Calculated properties

Crystal; Space group; System; Theory; Remark; Enthalpy relative to the C2/c structure [meV/atom]
arsenic(II) sulfide; Cmc21, No. 36; at a pressure of 4.5 GPa; HSE06+D3(BJ); doubtful: it includes the strain energy of another functional's geometry; 202.6